Simulation summary

r2SCAN with the gap of HSE06, with independent particles run on orthorhombic Bi2SnS4 (space group Pnma) finished: thin-film extinction coefficient (k) at λ = 365 nm = 2.65, film refractive index at 365 nm = 4.17
r²SCAN run on tetragonal Cs4SnO4 (space group P-42_1c) finished: magnetic moment per atom = 0.00 μB per atom